Task: estimate the DFT (r2SCAN) result for Nb3Ag5 (space group P-1).
Answer: formation energy per atom 0.0 eV per atom

Q: What does r²SCAN+rVV10 give for monoclinic ZrTa2O7 (space group P21/c)?
A: The formation energy per atom is -3.3 eV per atom.

Task: estimate the hybrid DFT (HSE06) result for monoclinic MnAlZrO5 (space group P21/c).
Answer: formation energy per atom -2.9 eV per atom

Task: estimate the DFT (r2SCAN) result for PbGe2O6 (space group P321).
Answer: formation energy per atom -1.5 eV per atom

Q: What does DFT (r2SCAN) give for triclinic MgSc2NbO5N (space group P1)?
A: The formation energy per atom is -3.1 eV per atom.

Task: estimate the r²SCAN+rVV10 result for rhombohedral Hf3P4 (space group R-3m).
Answer: formation energy per atom -1.1 eV per atom

Q: What does DFT (r2SCAN) give for tetragonal Co3Pd4Be5 (space group P4/mmm)?
A: The formation energy per atom is -0.4 eV per atom.

Q: What does r²SCAN+rVV10 give for monoclinic ZrTiWS7 (space group Pm)?
A: The formation energy per atom is -1.2 eV per atom.

Q: What does r²SCAN+rVV10 give for CuGaP (space group F-43m)?
A: The formation energy per atom is 0.2 eV per atom.

Q: What does r²SCAN+rVV10 give for rhombohedral CdGaAsO (space group R3)?
A: The formation energy per atom is -1.0 eV per atom.

Q: What does DFT (r2SCAN) give for monoclinic Cu2Be2GeO5 (space group P21/m)?
A: The formation energy per atom is -1.8 eV per atom.

Task: estimate the hybrid DFT (HSE06) result for monoclinic Cu2FeF6 (space group C2/c).
Answer: formation energy per atom -2.1 eV per atom

Q: What does DFT (r2SCAN) give for monoclinic KTiTe2 (space group P2/c)?
A: The formation energy per atom is -1.0 eV per atom.

Task: estimate the r²SCAN+rVV10 result for monoclinic CoBi3 (space group P2/c).
Answer: formation energy per atom 0.2 eV per atom

Q: What does r²SCAN+U give for CaPbCu2F8 (space group P4/mcc)?
A: The formation energy per atom is -2.7 eV per atom.

Q: What does DFT (r2SCAN) give for orthorhombic RhRu2O6 (space group Pnnm)?
A: The formation energy per atom is -1.1 eV per atom.